At the r²SCAN level, interstitial oxygen in an m-HfO2(010) stack contacted on both sides by TiN(001) electrodes, with an O excess of 7.5 nm⁻² (in HfO2 (monoclinic), d = 9.9 Å from the outer electrode plane at interface 2, 9.4x10^13 cm^-2) (remark: one site in one model; a lone defect's would differ; only one void was searched; not checked against measurements) shows a formation energy at the metal gate Fermi level, chemical potential from O2 molecules of -0.12 eV.